First-principles data

Compound & Case & Functional & Remark & Result \\
\hline
Si(110) with each topmost Si atom capped by a single H & band of the rock of CH3 bonded to Si (mixed with the antisymmetric Si-C stretch of CH3 bonded to Si; the 2nd highest in wavenumber of 3 such; 2 modes per cell) at the reacting site after the step Si-H* + SiMe3(NMe2) → Si-SiMe3* + HNMe2, supercell cross-section 1.3 nm² & r²SCAN+rVV10 & the product may have lower forms & intensity-weighted centroid of the harmonic frequencies 749 cm^-1 \\
α-cristobalite SiO2(101) with 4.9 single silanols per nm² & band of the skeletal bend at CH bonded to two C and Hf (the lower in wavenumber of 2 such; 2 modes per cell) at the reacting site before the step O-Hf(C5H5)(NMe2)2* → O-HfH(C5H5)(NMe2)* + MeN=CH2 (earlier: HfCp(NMe2)3 binds at O-H and loses NMe2 as HNMe2), 1.6 nm² cell & r²SCAN+rVV10 & such values missed their lab check in r2SCAN+rVV10 & intensity-weighted centroid of the harmonic frequencies 631 cm^-1; ν̃_harm with H replaced by ²H 551 cm^-1 \\
β-Si3N4(0001) functionalized with NH2 at 6.0/nm² and NH at 6.0/nm² & band of the umbrella of CH3 bonded to O (3 modes per cell) at the reacting site after the step N-H* + Hf(OMe)4 → N-Hf(OMe)3* + MeOH, supercell cross-section 1.5 nm² & r²SCAN+rVV10 & such values missed their lab check in r2SCAN+rVV10; the product may have lower forms & intensity-weighted centroid of the harmonic frequencies 1459 cm^-1; ν̃_harm with H replaced by ²H 1062 cm^-1 \\